Compound & Symmetry & System & Functional & Remark & Result & measured \\
\hline
SiO$_2$ & Ima2, orthorhombic & +0.75% biaxial strain in the (100) plane & r2SCAN & - & m$_e$* 0.61 mₑ & SiO2 (amorphous): electron mass = 0.5 m_e (film, tunnelling effective mass, thermally grown thin oxide, Fowler-Nordheim tunnelling) \\
LiO & P4$_2$/mmc, tetragonal & - & r2SCAN & doubtful: the k-mesh, or the interpolation on it, may be too coarse & density of states within about 0.2 eV of the Fermi energy 0.140 states/eV per atom & - \\